- the reaction SiH4* → SiH3* + H* on Si-terminated Mo3Si(110) precovered with 8.9 Si per nm², 1.35 nm² cell: rev-vdW-DF2 (remark: this method missed its lab check on clean surfaces' barriers; it binds differently on the clean surface) ΔE_a,app (covered − clean), with gas-phase reference states 1.42 eV
- the reaction CH3OH* → CH3O* + H* on Mo(110) precovered with 4.5 N(CH3)2 per nm², 1.12 nm² cell: rev-vdW-DF2 (remark: this method missed its lab check on clean surfaces' barriers; the layer rearranges into a higher form than its reference, and a lower one may exist; it binds differently on the clean surface) ΔE_a,app (covered − clean), with gas-phase reference states 0.55 eV
- reaction Ir(C2H4)2(acac)* → Ir(CH3C(O)CC(CH3)O)(C2H4)2* + H* on Ir(111) precovered with 5.6 CO per nm², 1.61 nm² cell, acac: acetylacetonate: RPBE//rev-vdW-DF2 (remark: the barrier may be too high, as the path starts above the reactants' lowest state; it binds differently on the clean surface) ΔE_a,app (covered − clean), with gas-phase reference states 2.57 eV
- CO* elimination from Rh(acac)(CO)2* to Rh(acac)(CO)* on Rh(211) precovered by 11.2 B per nm², 1.78 nm² cell, acac: acetylacetonate: optB88-vdW//rev-vdW-DF2 (remark: the same calculation in rev-vdW-DF2 missed its lab check on clean surfaces' barriers; the surface itself rearranges; it binds differently on the clean surface) ΔE_a,app (covered − clean), with gas-phase reference states 0.78 eV
- reaction Ni(CH2CHCH2)(Cp)* → Ni(CH2CHCH2)* + (Cp)* on Si-terminated NiSi2(111) precovered with 5.2 H per nm², periodic surface cell of 1.15 square nanometres: RPBE//rev-vdW-DF2 (remark: DFT didn't follow the whole path; the clean surface's value is doubtful) ΔE_a,app (covered − clean), with gas-phase reference states 0.30 eV
- the reaction Ru(EtCp)(dmpd)* → Ru(EtCp)* + dmpd* on Ru(10-15) precovered with 1.2 (EtCp) per nm², 1.69 nm² cell, dmpd: 2,4-dimethylpentadienyl: RPBE//rev-vdW-DF2 (remark: the clean surface was searched harder than the layer) ΔE_a,app (covered − clean), with gas-phase reference states 0.78 eV
- reaction Ru(C6H6)(chd)* → Ru(cyclo[CCHCHCHCHCH])(chd)* + H* on Al-terminated RuAl(100) precovered with 14.9 Al per nm², 1.61 nm² cell, chd: 1,3-cyclohexadiene: rev-vdW-DF2 (remark: this method missed its lab check on clean surfaces' barriers; the layer is metastable; it binds differently on the clean surface) ΔE_a,app (covered − clean), with gas-phase reference states 0.20 eV
- reaction Si2Cl6* → 2 SiCl3* on Si-terminated IrSi(011) (axes b < a < c) precovered with 7.6 Si per nm², periodic surface cell of 1.57 square nanometres: RPBE//rev-vdW-DF2 (remark: only an estimate, as no saddle converged; the clean surface's value is doubtful; it binds differently on the clean surface) ΔE_a,app (covered − clean), with gas-phase reference states 0.32 eV
- reaction ScCp2Cl* → ScCp2* + Cl* on Al/Sc-terminated Al3Sc(111) precovered with 2.5 (Cp) per nm², periodic surface cell of 2.03 square nanometres: rev-vdW-DF2 (remark: this method missed its lab check on clean surfaces' barriers; the surface itself rearranges) ΔE_a,app (covered − clean), with gas-phase reference states 1.00 eV
- surface reaction Ta(CH3)3Cl2* → Ta(CH2)(CH3)2Cl2* + H* on silicon-terminated TaSi2(10-12) precovered with 3.9 N(CH3)2/nm², periodic surface cell of 1.53 square nanometres: r2SCAN+rVV10//rev-vdW-DF2 (remark: the same calculation in rev-vdW-DF2 missed its lab check on clean surfaces' barriers; the surface itself rearranges; the layer rearranges into a higher form than its reference, and a lower one may exist; getting through the layer probably has a higher barrier; it binds differently on the clean surface) ΔE_a,app (covered − clean), with gas-phase reference states 1.80 eV
- TaF(ads) → Ta(ads) + F(ads) on Al3Ta(110) (Al termination) with 8.6 F nm⁻² preadsorbed, periodic surface cell of 1.4 square nanometres: RPBE//rev-vdW-DF2 (remark: the barrier may be too high, as the path starts above the reactants' lowest state; the saddle has no imaginary mode on a rigid slab; the surface itself rearranges; the layer rearranges into a higher form than its reference, and a lower one may exist) ΔE_a,app (covered − clean), with gas-phase reference states 2.59 eV
- reaction Cu(hfac)(vtms)* → Cu(CF3C(O)CC(CF3)O)(vtms)* + H* on Al-terminated θ-CuAl2(001) precovered with 13.7 H per nm², 1.83 nm² cell, hfac: hexafluoroacetylacetonate, vtms: vinyltrimethylsilane, SiC5H12: optB88-vdW//rev-vdW-DF2 (remark: the same calculation in rev-vdW-DF2 missed its lab check on clean surfaces' barriers; the barrier may be far too high, as the path may not begin at the reactant's lowest pose; the surface itself rearranges; the layer rearranges into a higher form than its reference, and a lower one may exist; may include a further rebuilding of the surface; the clean surface was searched harder than the layer; it binds differently on the clean surface) ΔE_a,app (covered − clean), with gas-phase reference states 2.03 eV